Computed values

* hexagonal Cu2 Zn3 Zr3 (space group P-62m, hexagonal): r2SCAN small-sphere absorption in water over the 400–700 nm range 18 μm²/μm³, small-sphere absorption in water over the 700–1350 nm range 4.4 μm²/μm³